Calculated properties

post-perovskite MgGeO3 (space group Cmcm) by RPA@r2SCAN → ΔE$_f$ -2.3 eV atom⁻¹; vs measured: MgGeO3 (phase not stated): formation enthalpy -1208.3 kJ/mol, or -2.5046 eV/atom (298 K)
Sc$_4$AsSb$_2$Bi (space group P2/m, No. 10) by PET-MAD-S 1.6 (machine-learned potential) → ΔE$_f$ -1.1 eV atom⁻¹
strontium tantalum oxide (SrTa$_7$O$_9$) (space group P4/mmm, No. 123) by MACE-MPA-0 (machine-learned potential) → ΔE$_f$ -2.4 eV atom⁻¹
CoIrAg$_{14}$ intermetallic (space group Cmmm, No. 65) by DFT-r2SCAN (remark: doubtful: it includes the strain energy of another functional's geometry) → ΔE$_f$ 0.2 eV atom⁻¹
In$_4$P$_3$As (space group R3m, No. 160) by DFT-PBEsol → ΔE$_f$ -0.2 eV atom⁻¹
Hf$_3$Fe$_2$Cu intermetallic (space group P4/mmm, No. 123) by MS-PBEl (remark: doubtful: it includes the strain energy of another functional's geometry) → ΔE$_f$ -0.3 eV atom⁻¹
lanthanum ruthenium iron silicide (La$_2$RuFeSi$_4$) (space group Amm2, No. 38) by PET-OMat-S (machine-learned potential) → ΔE$_f$ -0.7 eV atom⁻¹
Fe3Co3Ni (space group I4mm) by DFT-PBEsol → ΔE$_f$ 0.0 eV atom⁻¹